Within r²SCAN+rVV10, C24H27N3O8SZn in P1, No. 1 is found to have a quadrupole coupling size (S) of 6.18 MHz and a highest NQR line (S) of 3.10 MHz. Within r2SCAN, Ca2Pd2GaAl in Ibam, No. 72 is found to have a quadrupole coupling size (Pd) of 31.3 MHz, a highest NQR line (Pd) of 9.40 MHz, a field gradient Vzz (Ga) of -2.46 ×10²¹ V/m², a field gradient's asymmetry (Ga) of 0.99, a quadrupole coupling size (Ga) of 10.2 MHz and a highest NQR line (Ga) of 5.86 MHz. SrGe2I6 in C2/m was studied in r²SCAN+rVV10, where its quadrupole coupling size (Ge) equals 3.71 MHz and its highest NQR line (Ge) equals 0.608 MHz. Within r2SCAN, Ti2NbGa in Cmcm is found to have a quadrupole coupling size (Nb) of 20.8 MHz, a highest NQR line (Nb) of 3.18 MHz, a field gradient Vzz (Ga) of 0.50 ×10²¹ V/m², a field gradient's asymmetry (Ga) of 0.01, a quadrupole coupling size (Ga) of 2.07 MHz and a highest NQR line (Ga) of 1.04 MHz. Within r2SCAN, RbVO2(SeO4)·3H2O in P21, No. 4 is found to have a quadrupole coupling size (V) of 8.92 MHz, a highest NQR line (V) of 1.77 MHz, a field gradient Vzz (Se) of -6.55 ×10²¹ V/m² and a field gradient's asymmetry (Se) of 0.26. CsRbKI3 in P21/m, No. 11 was studied in r²SCAN+rVV10, where its quadrupole coupling size (Rb) equals 5.51 MHz, its highest NQR line (Rb) equals 2.79 MHz, its field gradient Vzz (K) equals 1.42 ×10²¹ V/m², its field gradient's asymmetry (K) equals 0.22, its quadrupole coupling size (K) equals 2.08 MHz and its highest NQR line (K) equals 1.05 MHz. Mg2Pd5Bi in Pbam, No. 55 was studied in r2SCAN, where its quadrupole coupling size (Bi) equals 101 MHz and its highest NQR line (Bi) equals 16.7 MHz. CaAgMnCl6 in P-31c, No. 163 was studied in r²SCAN+U, where its quadrupole coupling size (Cl) equals 26.4 MHz and its highest NQR line (Cl) equals 14.0 MHz.